Computed values

Compound; Symmetry; Method; Result
RbCaErBr6; P-31c; r2SCAN+rVV10; "electron effective mass m_n* (density of states) 9.0 m_0; CB effective density of states at 300 K 6.7e+20 per cm³; energy distance from the lowest conduction band to the next 0.00 eV; hole effective mass m_p* 4.7 m_0; density-of-states mass m_d* for holes 10 m_0; valence band effective density of states N_v at 300 K 8e+20 per cm³"
Zn2TeO5; C2/c; r²SCAN; "electron effective mass m_n* (density of states) 0.28 m_0; CB effective density of states at 300 K 3.7e+18 per cm³; energy distance from the lowest conduction band to the next 2.62 eV; hole effective mass m_p* 3.4 m_0; density-of-states mass m_d* for holes 8.2 m_0; valence band effective density of states N_v at 300 K 5.9e+20 per cm³"
Ca3SeO6; P21/c; r²SCAN; "electron effective mass m_n* (density of states) 1.0 m_0; CB effective density of states at 300 K 2.7e+19 per cm³; energy distance from the lowest conduction band to the next 0.25 eV; hole effective mass m_p* 5.7 m_0; density-of-states mass m_d* for holes 13 m_0; valence band effective density of states N_v at 300 K 1.2e+21 per cm³"
RbBaCrH6; F-43m; r²SCAN; "electron effective mass m_n* (density of states) 1.8 m_0; CB effective density of states at 300 K 6.3e+19 per cm³; energy separation to the next conduction band of the same spin 0.09 eV; density-of-states mass m_d* for holes 36 m_0; valence band effective density of states N_v at 300 K 5.4e+21 per cm³; E(VB) − E(VB−1) in the spin channel of the valence-band maximum 0.00 eV"